First-principles data

## wurtzite AlN [P63mc], Ti on Al's site next to Zn on Al's site, charge 0, atom: N with 1 Ti at 1.87 Å, 2 Al at 1.88 Å and 1 Zn at 2.07 Å, 1.9 Å from the defect
r²SCAN ΔSCF results
remark: such values missed their lab check
N 1s core-level shift (CLS) referenced to the ideal bulk crystal: -0.04 eV
initial-state N 1s binding-energy shift with respect to the pristine crystal: 0.41 eV
ΔE_B(N 1s) due to final-state effects (vs. the pristine host): -0.45 eV